## rhombohedral Ga2InO6Y (space group R3)
LDA results
formation energy from the elements: -2.42 eV atom⁻¹

## rhombohedral AlAuSeTe (space group R3m)
SevenNet-0 (machine-learned potential) results
V/N: 28.4 Å^3/atom

## rhombohedral scandium (Sc) (space group R-3m)
GGA-PBEsol results
unit-cell parameter a: 3.256 Å
lattice parameter c: 23.12 Å
mass per unit volume: 3.166 g/cc
mean NN distance: 3.170 Å
smallest first-neighbour distance of scandium: 3.157 Å
d_max from Sc to its first coordination shell: 3.256 Å
experimental value: Sc (hexagonal, P63/mmc): density = 2.989 g/cm³

## trigonal C2Si7Sn3 (space group P3m1), pressure: 6 GPa
GGA-PBEsol results
relative volume change: -6.906 %

## orthorhombic Ca3GeSe4 (space group Pmmm)
MACE-MPA-0 (machine-learned potential) results
lowest zone-centre optic mode frequency (negative when imaginary): -113.4 cm-1

## monoclinic Pb6S3Se2Te (space group P2/m), uniaxial strain ε = -3% along [100]
GGA-PBEsol results
d_max from S to its first coordination shell: 3.048 Å
strain averaged over the two transverse directions: 1.013 %

## monoclinic Mo2TaW (space group P2/m), biaxially strained by +2% in the (001) plane
GGA-PBEsol results
mean density of states in a window of roughly ±0.2 eV centred on E_F: 0.434 states/eV per atom
mean Fermi speed: 7.001 10⁵ m/s

## chalcopyrite zinc tin phosphide (space group I-42d)
PBE+D3(BJ) results
V/N: 22.9 Å^3/atom